Simulation summary

* orthorhombic Cu$_3$Ge, (001) biaxial strain, ε = +0.75%: r2SCAN (remark: without LO-TO splitting) highest zone-center phonon frequency 234 cm-1